1. ordered ZrTe0.5S0.5 (Pmc2_1): LDA (remark: doubtful: the cell and its end members may not have kept one structure) ΔE_mix vs. Pnma ZrTe and Pnma ZrS 167.8 meV/atom
2. ordered ZrTe0.75S0.25 (Pm): PBEsol (remark: doubtful: the cell and its end members may not have kept one structure) ΔE_mix vs. Pnma ZrTe and Pnma ZrS 82.01 meV/atom